MoF<sub>2</sub>* dissociation to MoF* + F* on I/Mo(110) with 6.2 I atoms/nm², supercell area of 1.12 nm² by rev-vdW-DF2 (remark: this method missed its lab check on clean surfaces' barriers; the saddle has no imaginary mode on a rigid slab) => activation barrier from the adsorbed reactant 0.51 eV, reverse activation barrier from the separately adsorbed products 0.64 eV, energy of the transition state less that on the clean surface, both relative to the gas 0.87 eV
reaction CpH* → (Cp)* + H* on Rh(111) precovered with 7.9 CO per nm², supercell area of 1.01 nm² by rev-vdW-DF2 (remark: this method missed its lab check on clean surfaces' barriers) => activation barrier from the adsorbed reactant 0.25 eV, reverse activation barrier from the separately adsorbed products 0.73 eV, energy of the transition state less that on the clean surface, both relative to the gas 0.36 eV
the reaction SiHF2* → SiF2* + H* on Ir(111) by r2SCAN+rVV10//rev-vdW-DF2 (remark: the same calculation in rev-vdW-DF2 missed its lab check; the saddle is mainly another motion than the bond's breaking) => activation barrier from the adsorbed reactant 0.05 eV
the reaction SiFI3* → SiI3* + F* on Ru/Si-terminated CsCl-type RuSi(110) by RPBE//rev-vdW-DF2 (remark: only an estimate, as no saddle converged; further bonds break past the saddle; the reactant is unbound in this method, so this means little) => activation barrier from the adsorbed reactant 0.92 eV
SiH<sub>2</sub>Cl<sub>2</sub>(ads) → SiH<sub>2</sub>Cl(ads) + Cl(ads) on Si-terminated Mo<sub>3</sub>Si(110) by RPBE//rev-vdW-DF2 => activation barrier from the adsorbed reactant 0.35 eV, energy of the transition state relative to the gas-phase reactant -0.42 eV
cleavage of adsorbed SiBr<sub>2</sub>Cl<sub>2</sub> into adsorbed SiBrCl<sub>2</sub> and one Br adatom on the Si-terminated (021) face of TiSi<sub>2</sub> in the C49 structure (lattice constants ordered a < c < b) by optB88-vdW//rev-vdW-DF2 (remark: the same calculation in rev-vdW-DF2 missed its lab check; the saddle is mainly another motion than the bond's breaking) => activation barrier from the adsorbed reactant 0.52 eV, energy of the transition state relative to the gas-phase reactant 0.00 eV
the reaction CH2CHCHC* → CHCHCHC* + H* on Si-terminated CoSi2(111) by r2SCAN+rVV10//rev-vdW-DF2 (remark: the same calculation in rev-vdW-DF2 missed its lab check) => activation barrier from the adsorbed reactant 0.44 eV
COOH dissociation into CO and OH on the Si-terminated (011) surface of MnP-type RhSi (lattice axes b < a < c) by rev-vdW-DF2 (remark: this method missed its lab check; the saddle is mainly another motion than the bond's breaking) => activation barrier from the adsorbed reactant 0.87 eV
*CH<sub>3</sub>NH → *CH<sub>3</sub>N + *H on the Ni/Si-terminated NiSi(111) facet by optB88-vdW//rev-vdW-DF2 (remark: the same calculation in rev-vdW-DF2 missed its lab check) => activation barrier from the adsorbed reactant 0.78 eV
C-H bond scission in adsorbed CH to give C* + H* on Al/Rh-terminated RhAl(110) by RPBE//rev-vdW-DF2 => activation barrier from the adsorbed reactant 1.61 eV
elementary step CH<sub>3</sub>NHC* + * → CH<sub>3</sub>NC* + H* on Co(0001) by rev-vdW-DF2 (remark: this method missed its lab check) => activation barrier from the adsorbed reactant 1.15 eV
the reaction Ti(CH3CH(CH2)CH3)(CH3)Cl2* → Ti(CH3)Cl2* + CH3CH(CH2)CH3* on Al-terminated γ-TiAl(110) by rev-vdW-DF2 (remark: this method missed its lab check; the saddle has no imaginary mode on a rigid slab) => activation barrier from the adsorbed reactant 0.63 eV